Calculated properties

## tetragonal BiAg₃S₄ (I-42m)
MS1 results
volume: 25.1 Å³ per atom